the reaction RuO(dmpd)* → RuO* + dmpd* on Ru(10-11), dmpd: 2,4-dimethylpentadienyl / RPBE//rev-vdW-DF2 (remark: this method puts whole depositions too far uphill) / ΔrE for separately adsorbed species -0.04 eV
*CH3C(CH2)O → *CH3CCH2 + *O over Mo(110) / r²SCAN+rVV10//rev-vdW-DF2 (remark: not checked against measurements) / ΔrE for separately adsorbed species -1.66 eV
a-SiO2 slab with 4.1 surface OH per nm², reaction [C4H9O3P]H* + Ru(EtCp)2 → [C4H9O3P]Ru(EtCp)* + EtCpH (Ru(EtCp)2 = bis(ethylcyclopentadienyl)ruthenium) at a full inhibitor layer of butylphosphonic acid (bound by BuPO3H2 + OH* → PC4H10O3* + H2O; 3.4 per nm²), surface cell area 1.45 nm² / ωB97M-V//r²SCAN+rVV10 (remark: not checked against measurements; one patch of a glass that a learned potential made; the slab has a lower form) / reaction energy with the products still adsorbed, referenced to the separated reactants 0.75 eV